We ran r2SCAN on the barium calcium copper oxide Ba4CaCu3O8 (space group I4/mmm, #139) (remark: the magnetic order is undecided) and found that its net spin moment is 0.00 μB per atom.